[r2SCAN meta-GGA] Ti replacing Cu at the Σ5 [001](210) symmetrical tilt boundary of fcc Cu, one Ti atom per 0.14 nm² of GB area, tension normal to the GB at 0 K, lateral lattice parameters fixed, 30-site bicrystal, minimum width 3.6 Å, GB spacing 12 Å, strain relative to the length of the clean bicrystal: distance between the Cu-Ti neighbours that the load stretches most (at 0% strain) = 2.81 Å, distance from the center of the largest void to the nearest nucleus at 0% strain = 1.8 Å